According to r²SCAN, Si on As's site next to a vacancy of As in zinc-blende GaAs (space group F-43m) (charge 0, C1 symmetry, atom: the defect's Si, with 4 Ga as neighbours) has an Einstein frequency along the stiffest axis (all other atoms fixed) of 372 1/cm, an Einstein wavenumber along the intermediate principal axis (all other atoms fixed) of 364 1/cm and a lowest vibrational wavenumber from the single-atom partial Hessian (all other atoms frozen) of 309 1/cm.